Simulation summary

Crystal	Space group	Case	Method	Electron effective mass [m_e]
In3GaTe2Se2	P3m1, #156	uniaxially strained by +1% along [1-100]	r²SCAN+D3(BJ)	0.10
Ga5Al2PAs6	R3m, #160	-	SCAN	0.07